otherwise hydrogen-covered (000-1) face of 4H-SiC with bilayer steps, reaction BH2* → BH* + H* (decomposition of an adsorbed fragment; the group's H moves to a surface Si atom that is two bonds from its site) at two neighbouring atoms of a step's edge (Si-BH2 and bare Si), cell cross-section 2.62 nm² parallel to the surface / r²SCAN+rVV10 / Bader charge of the reacting Si atom at the transition state: 2.84 e / Bader charge of the reacting B atom at the transition state: 0.00 e / Bader charge of the reacting H atom at the transition state: -0.65 e
amorphous SiO2 with 1.4 free OH per nm², etch step (*O)Si(OH)3 + H2O(g) + H2O(g) → *OH + H2O(g) + Si(OH)4(g) (H2O breaking the last Si-O back bond, with a second H2O as the proton's relay; once the site has reacted with 2 H2O), at the Si that starts bonded to O at 1.62, O at 1.62, O at 1.63 and O at 1.64 Å, whose 1.64 Å bond breaks, 1.45 nm² cell / r²SCAN+rVV10 (remark: one patch of a glass that a learned potential made; one site of one small amorphous model; the surface is metastable, as it has a lower form; charges from the smooth valence density) / Bader charge of the reacting Si atom at the transition state: 3.24 e